Crystal  Case  Functional  Remark  Calculated minimum vertical band gap [eV]
WS2  sheet, two layers, turned 180°, S over W  revPBE  -  1.885
Bi2Se2Te  freestanding sheet  DFT (LDA)  -  1.188
SnSSe  sheet, two layers, parallel, Se over Se  HSEsol  -  1.878
Bi2SeTe2  freestanding sheet, bilayer, 180° twist, Te on top of Te  DFT-HSE06  -  1.292
ZrSSe  freestanding sheet, bilayer, parallel stacking, Se over Se  DFT (LDA)  -  1.072
MoSeTe  freestanding sheet  GLLB-SC  -  1.955
ScBiSe2Te  sheet  DFT-HSE06  -  2.273
Ga2TeSe  sheet, two layers, parallel, Te over Se  HSE06@PBE  -  1.601
MoSSe  freestanding sheet, bilayer, one layer rotated by 180°, S at the hollow site  rev-vdW-DF2  -  1.007
InTe  freestanding sheet, bilayer, 0° twist, Te at the hollow site  DFT-HSE06  -  1.637
ZrS2  freestanding sheet  PBE+rVV10L  -  1.676
InGaSSe  freestanding sheet, bilayer, 0° twist, Se at the hollow site  r2SCAN+D3(BJ)  -  1.708
Sb2Se2Te  freestanding sheet, two monolayers in the same orientation, selenium above tellurium  DFT-HSE06  -  0.758
CdCl2  freestanding sheet, bilayer, 180° twist, Cl on top of Cl  HSE06@PBE  -  5.150
GaS  sheet, two layers, parallel, S over Ga  HSE06@PBE  -  3.197
WSeTe  freestanding sheet, bilayer, one layer rotated by 180°, Te at the hollow site  HSE06@PBE  -  1.557
MoSe2  freestanding sheet, bilayer, parallel stacking, Se over Se  PBE+SOC  -  1.442
WSe2  sheet, two layers, turned 180°, Se over W  DFT-HSE06  doubtful: the step to a band edge, which was taken from another method's bands, may not hold here  2.175
MgCl2  freestanding sheet, 2L, θ = 0°, Cl aligned over a deeper Cl atom  PBE+D3(BJ)  -  5.946
CdI2  freestanding sheet  DFT-HSE06  -  3.657
PbCl2  freestanding sheet  rev-vdW-DF2  -  3.612
LaLuGeI2  sheet  DFT-HSE06  -  0.992
ScSbTe3  sheet, two layers, turned 180°, Te over Te  r2SCAN+rVV10  doubtful: the gap is so narrow that the bands may be crossed or inverted  0.117
TiS2  freestanding sheet  HSE03  -  0.955